Calculated properties

According to r²SCAN with independent particles and r²SCAN's gap, at long wavelengths, Cs2NiP2 (Cmcm) has a long-wave birefringence by independent particles of 0.539 and a long-wave refractive index by independent particles of 2.88.
At the r²SCAN with independent particles and G0W0's gap, at long wavelengths level, In3PO4 (P1) shows a long-wave birefringence by independent particles of 1.533 and a long-wave refractive index by independent particles of 2.94.
According to r²SCAN+rVV10 with independent particles and HSE06's gap, at long wavelengths, BaGe2S5 (Fd-3m) has a long-wave birefringence by independent particles of 0.000.
According to r²SCAN with independent particles and G0W0's gap, at long wavelengths, Ba3In2O6 (I4/mmm) has a long-wave birefringence by independent particles of 0.028 and a long-wave refractive index by independent particles of 1.97.
At the r²SCAN+rVV10 with independent particles and HSE06's gap, at long wavelengths level, Sr2CuSbBr2 (R3m) shows a long-wave birefringence by independent particles of 0.392 and a long-wave refractive index by independent particles of 2.44.
At the r²SCAN+rVV10 with independent particles and HSE06's gap, at long wavelengths level, NbSe2Br2 (C2/m) shows a long-wave birefringence by independent particles of 0.246 and a long-wave refractive index by independent particles of 2.63.
At the r²SCAN with independent particles and vdW-DF-cx's gap, at long wavelengths level, BaHgOTe (Cmc21) shows a long-wave birefringence by independent particles of 0.763 and a long-wave refractive index by independent particles of 2.81.
According to r²SCAN+rVV10 with independent particles and HSE06's gap, at long wavelengths, Tc4O11F6 (P-1) has a long-wave birefringence by independent particles of 0.306 and a long-wave refractive index by independent particles of 2.20.
At the r²SCAN with independent particles and r²SCAN's gap, at long wavelengths level, dilead trioxide (Pb2O3) (R-3) shows a long-wave birefringence by independent particles of 0.085 and a long-wave refractive index by independent particles of 2.37.
At the r²SCAN+rVV10 with independent particles and HSE06's gap, at long wavelengths level, gallium(III) arsenate (GaAsO4) (P21/c) shows a long-wave birefringence by independent particles of 0.072 and a long-wave refractive index by independent particles of 1.96.
At the r²SCAN with independent particles and HSE06's gap, at long wavelengths level, Ba3ReN4F (I4/mcm) shows a long-wave birefringence by independent particles of 0.099 and a long-wave refractive index by independent particles of 2.31.